Computed values

1. Ge2MnY (No. 55): r²SCAN (remark: the magnetic order is undecided) maximum local magnetic moment 3.66 μ_B, saturation magnetization 0.54 T, magnitude of the spin polarization at the Fermi level 14 %, E(lowest non-FM order) − E(FM) 1.2 meV per magnetic atom
2. wurtzite gallium arsenide (No. 186): the relaxation of a second structure type (r2SCAN) DFT energy gap change upon transition to the B1 (rock-salt) phase -0.97 eV, volume change on transformation to the rock-salt structure -16.9 %
3. CdH2IN (No. 51): AFQMC on cohesion (with the RPA's size correction) cohesive energy from auxiliary-field quantum Monte Carlo 2.842 eV atom⁻¹, relative correlation contribution to the cohesive energy 39 %
4. LiNi2O4 (No. 212): r2SCAN+U E_form -1.23 eV atom⁻¹
5. CaMgP2Sr(011) slab (No. 36): r2SCAN+rVV10 specific surface energy 1.00 J/m2
6. FeMn7 (No. 225): the RPA on formation and cohesion (on r2SCAN's orbitals) atomisation energy per atom within the random phase approximation (RPA) 2.62 eV atom⁻¹
7. FeMn2O6Ta(10-14) slab (No. 146): r2SCAN+U specific surface energy 1.16 J/m2
8. AlC3Ti4 (No. 194): r²SCAN E_form -0.91 eV atom⁻¹
9. BiInS3 (No. 11): derived from G₀W₀@HSE06 Eg(G0W0) − Eg(HSE06) 0.23 eV
10. CaBe2N2 (I4/mcm): r²SCAN bulk elastic modulus 121 GPa
11. AlSI (P21/c): r²SCAN bulk elastic modulus 12 GPa
12. Co2C (dicobalt carbide) (No. 58), (110)-oriented surface: r²SCAN specific surface energy 2.06 J/m2